Formula & Symmetry & System & Theory & Remark & Surface energy [J/m2] & experimental value \\
\hline
orthorhombic CrMoAs$_{2}$(010) surface & Pmc2$_{1}$ & 12.5 Å slab & HSEsol & doubtful: it includes the strain energy of another functional's geometry & 2.59 & - \\
tetragonal Mg$_{2}$LaZn$_{4}$(100) surface & I4/mmm & 10.4 Å slab & DFT-HSE06 & doubtful: it includes the strain energy of another functional's geometry & 1.00 & - \\
tetragonal Ti$_{8}$Si(100) surface & I4/mmm & 12.9 Å slab & DFT-HSE06 & doubtful: it includes the strain energy of another functional's geometry & 2.08 & - \\
monoclinic Sc$_{6}$Sb$_{5}$Se(010) surface & C2/m & 6.1 Å slab & DFT-HSE06 & doubtful: it includes the strain energy of another functional's geometry & 1.19 & - \\
Cs2MnF2Cl4 & I4/mmm & (100) surface, 10.3 Å film & DFT-PBEsol & - & 0.11 & - \\
monoclinic InCu$_{3}$Au$_{4}$Sn$_{4}$(100) surface & C2/m & 13.2 Å slab & PET-OMat-S (machine-learned potential) & - & 0.53 & - \\
PtNiCu6 & C2/m & (010) surface, 9.1 Å film & MACE-MPA-0 (machine-learned potential) & - & 1.54 & - \\
TiNbRu2 & P4/mmm & (110) surface, 4.3 Å film & DFT-r2SCAN & - & 2.32 & - \\
monoclinic Ba$_{5}$Ga$_{2}$Bi$_{5}$(110) surface & C2/m & 9.0 Å slab & PET-OMAD-S (machine-learned potential) & - & 0.46 & - \\
tetragonal Sc$_{4}$PtIn$_{3}$(110) surface & P4/mmm & 11.4 Å slab & DFT-r2SCAN & - & 1.04 & - \\
hexagonal Pd$_{2}$AuZn$_{6}$(10$\bar{1}$0) surface & P$\bar{6}$2m & 19.1 Å slab & PET-OMAD-S (machine-learned potential) & - & 1.31 & - \\
rhombohedral ordered Ca$_{2}$AgIn$_{0.5}$Ga$_{0.5}$(11$\bar{2}$0) surface & R$\bar{3}$m & 10.4 Å slab & DFT-r2SCAN & - & 0.68 & - \\
CaAg2GeF8 & Cmmm & (010) surface, 3.8 Å film & MS-B86bl & doubtful: it includes the strain energy of another functional's geometry & 0.01 & - \\
rhombohedral In$_{2}$AuCoSb$_{2}$(11$\bar{2}$0) surface & R$\bar{3}$m & 6.7 Å slab & r²SCAN+rVV10 & - & 0.88 & - \\
hexagonal Hf$_{3}$IrAl$_{3}$Si$_{2}$(10$\bar{1}$0) surface & P$\bar{6}$2m & 5.7 Å slab & r²SCAN+D3(BJ) & - & 1.93 & - \\
rhombohedral ScZr$_{2}$Rh$_{4}$Zn(11$\bar{2}$0) surface & R$\bar{3}$m & 11.2 Å slab & r²SCAN+SOC & doubtful: it includes the strain energy of another functional's geometry & 1.73 & - \\
orthorhombic V$_{3}$Mo(010) surface & Immm & 12.8 Å slab & DFT-PBEsol & - & 2.84 & - \\
hexagonal Fe$_{2}$Ge(10$\bar{1}$0) surface & P$\bar{6}$2m & 11.4 Å slab & DFT-PBEsol & - & 2.12 & - \\
Ti2TaCu6 & P6/mmm & (10-10) surface, 12.6 Å film & DFT-HSE06 & doubtful: it includes the strain energy of another functional's geometry & 2.23 & - \\
MgAg5Ga6 & C2/m & (010) surface, 13.2 Å film & HISS & doubtful: it includes the strain energy of another functional's geometry & 0.73 & - \\
tetragonal CaAu$_{2}$GaAl(100) surface & I$\bar{4}$m2 & 4.1 Å slab & DFT-HSE06 & doubtful: it includes the strain energy of another functional's geometry & 1.05 & - \\
tetragonal Au$_{2}$Ag(001) surface & I4/mmm & 6.1 Å slab & BEEF-vdW & - & 0.79 & - \\
Mn5Al & Cmmm & (100) surface, 3.9 Å film & DFT-PBEsol & doubtful & 2.77 & - \\
monoclinic AuIn$_{6}$Bi$_{2}$(100) surface & P2/m & 13.4 Å slab & MS1 & doubtful: it includes the strain energy of another functional's geometry & 0.48 & - \\
Heusler ZrNi2In & Fm-3m & (110) surface, 6.6 Å film & PET-MAD-S 1.6 (machine-learned potential) & - & 1.69 & - \\
FeCo4Ni4 & I4/mmm & (001) surface, 3.5 Å film & PET-OMat-S (machine-learned potential) & - & 2.44 & - \\
monoclinic RbTlS(110) surface & C2/m & 8.4 Å slab & DFT-r2SCAN & doubtful: it includes the strain energy of another functional's geometry & 0.20 & - \\
monoclinic Y$_{2}$O$_{3}$(001) surface & C2/m & 5.6 Å slab & HISS & doubtful: it includes the strain energy of another functional's geometry & 2.07 & Y2O3 (monoclinic, C2/m): mean surface energy = 2.78 J/m² (surface enthalpy) \\
rhombohedral B$_{2}$PSb(11$\bar{2}$0) surface & R3m & 6.9 Å slab & DFT-PBEsol & - & 1.25 & - \\
monoclinic Zr$_{6}$C$_{3}$N$_{2}$(110) surface & C2/m & 14.1 Å slab & SG4 & doubtful: it includes the strain energy of another functional's geometry & 2.67 & - \\
tetragonal ThPt$_{2}$(001) surface & I4/mmm & 14.3 Å slab & DFT-PBEsol & - & 1.19 & - \\
MgCdTe2 & C2/m & (010) surface, 8.4 Å film & MS-B86bl & doubtful: it includes the strain energy of another functional's geometry & 0.28 & - \\